DFT results

transition-state theory on HSE06-D3(BJ)//r2SCAN+rVV10 run on a-InGaZnO4 with a surface OH coverage of 6.9 per nm², bis(ethylcyclopentadienyl)ruthenium adsorbed on a full inhibitor layer of butanethiol (bound by BuSH + OH* → C4H9S* + H2O; 5.2 per nm²), less one molecule per cell,, 1.16 nm² periodic slab, gas held at 10 Pa (remark: not checked against measurements; one patch of a glass that a learned potential made; the slab has a lower form; with estimated vibrations) finished: log10 of the equilibrium fractional coverage of the molecular (non-dissociated) precursor state at 250 °C, ignoring its reactions = -8.1
r2SCAN+rVV10//rev-vdW-DF2 run on reaction Ir(MeCp)(chd)* + O* → Ir(cyclo[C(CH2)CHCHCHCH])(chd)* + OH* on Ir(111), chd: 1,3-cyclohexadiene (remark: the same calculation in rev-vdW-DF2 missed its lab check) finished: activation energy relative to the separately adsorbed reactants = 1.07 eV